{"formula": "tetragonal Hf4TiN5", "sg": "I4/mmm, No. 139", "xc": "DFT-r2SCAN", "lattice constant a [Å]": 3.156, "lattice constant c [Å]": 22.45, "density [g/cm³]": 12.36, "mean distance to the nearest neighbour [Å]": 2.202, "shortest distance from N to its first shell of neighbours [Å]": 2.142, "longest distance from N to its first shell of neighbours [Å]": 2.296}
{"formula": "orthorhombic Ir5Ni3Ge4", "sg": "Pmm2, No. 25", "case": "at 2 GPa", "xc": "DFT-PBEsol", "lattice constant a [Å]": 3.971, "lattice constant b [Å]": 5.306, "lattice constant c [Å]": 7.585, "density [g/cm³]": 14.83, "mean distance to the nearest neighbour [Å]": 2.444, "shortest distance from Ni to its first shell of neighbours [Å]": 2.313}